{"formula": "bare hexagonal La2O3(0001)", "case": "surface O atom (bonded to 4 La; 1.0 Å below the adsorbate-free surface's top heavy atom) beside reacted SiH2Cl2 (split into ClH2Si (on La and O) and Cl (on La)), coverage 0.83 per nm²", "xc": "HSE06 ΔSCF on r2SCAN+rVV10 geometries", "remark": "its lab check passed, but had no case like this; other products may be lower; a little less sure, as it converged slowly", "core-level O 1s binding energy (from the vacuum level of the adsorbate-free surface, calibrated to one measured line) [eV]": 532.93}
{"formula": "bare monoclinic-phase ZrO2 (001) substrate", "case": "O atom (in C2H5O; bonded to C, and to Zr of the surface; accepting an H bond from O) of reacted EtOH (split into C2H5O (on Zr) and H (on O)), coverage 0.93 per nm²", "xc": "r2SCAN ΔSCF on r2SCAN+rVV10 geometries", "remark": "its lab check passed, but had no case like this; the surface is metastable, as it has a lower form; other products may be lower", "core-level O 1s binding energy (from the vacuum level of the adsorbate-free surface, calibrated to one measured line) [eV]": 536.58, "core-level O 1s binding-energy shift (relative to the substrate's own line) [eV]": 0.90, "initial-state part of the O 1s shift (relative to the substrate's own line) [eV]": 0.16, "final-state (screening) part of the O 1s shift (relative to the substrate's own line) [eV]": 0.74}